Computed values

Within r²SCAN, Na3InI2Cl4 [P-1] is found to have a mean bond length at the I site for 4-fold coordination of 3.145 Å. K2InBiI5Br [P1] was studied in HSE06, where its mean bond length at the I site for 4-fold coordination equals 3.436 Å.